{"compound": "triclinic Al3Br4NiTe4", "space_group": "P1", "method": "DFT (LDA)", "remark": "doubtful: it includes the strain energy of another functional's geometry", "formation energy referenced to the C2/m phases of NiTeBr and AlTeBr [meV/atom]": 13.55}
{"compound": "triclinic AlBr4Ni3Te4", "space_group": "P1", "method": "DFT (LDA)", "remark": "doubtful: it includes the strain energy of another functional's geometry", "formation energy referenced to the C2/m phases of NiTeBr and AlTeBr [meV/atom]": 5.753}